Task: estimate the LDA (VWN) result for a sheet of TiSeTe (using the HfSeTe cell parameters).
Answer: density of states within about 0.2 eV of the Fermi level 0.269 states/eV per atom